First-principles data

Au₂Cs₃Cl (Cmcm) was studied in r2SCAN+rVV10, where its volume equals 38.8 Å³/atom. Within HSE06 hybrid DFT, Pd₅Cl₁₄ (C2/m) is found to have a calculated band gap of 0.78 eV. Dy₄Nd₂O₉ (Cm) was studied in r2SCAN meta-GGA, where its volume equals 14.4 Å³/atom. tungsten(VI) oxytetrachloride (WOCl₄) (I4) was studied in r2SCAN+D4, where its density equals 3.97 g/cm³ and its energy above competing phases equals -35 meV/atom. As measured, it has a density of 3.95 g/cm³ (tetragonal). Within r2SCAN meta-GGA, Au₂Hg₃S₄ (Pban) is found to have a magnetic moment of 0.00 μB/atom. chlorine trifluoride (ClF₃) (C2/m) was studied in r2SCAN+rVV10, where its magnetic moment equals 0.00 μB/atom. HgLu₂F₈ (C2/m) was studied in GGA-PBEsol, where its density equals 8.65 g/cm³. K2CoPdF6 (P4/mmm) was studied in r2SCAN linear response, Monte Carlo, where its Néel temperature by linear response equals 555 K.